Computed values

Task: estimate the optB88-vdW//rev-vdW-DF2 result for CC(C)O adsorbed on the Mo(110) surface (remark: the same calculation in rev-vdW-DF2 missed its lab check; some starts fell apart, so it may be short-lived).
Answer: ΔEf (vs. CH₄(g), H₂O(g), H₂(g)) 3.54 eV

Task: estimate the r²SCAN+rVV10//rev-vdW-DF2 result for Ru(CH3NC(CH3)NCH2)(Me-amd) adsorbed on Ru(0001) (Me-amd: N,N'-dimethylacetamidinate) (remark: the same calculation in rev-vdW-DF2 missed its lab check).
Answer: formation energy relative to Ru(s), CH₄(g), NH₃(g) and H₂(g) 7.54 eV

Task: estimate the DD-PBE0 result for F on O's site in amorphous InGaZnO4 of low density (5.24 g/cm³) (at an O site originally bonded to Ga at 1.82 Å, In at 2.15 Å, In at 2.19 Å, Fermi level at the conduction band minimum, against ½F2 and ½O2) (remark: a learned potential made the glass; not checked against measurements; one site in one model; includes a lasting rearrangement of the glass).
Answer: charged-state formation energy (q = -1) -0.06 eV

Q: What does rev-vdW-DF2 give for flake-C10 adsorbed on Rh(211) (flake-C10: two fused rings of six bare carbon atoms) (remark: this method missed its lab check)?
A: The formation energy ΔEf with respect to gaseous CH₄ and H₂ is 16.03 eV.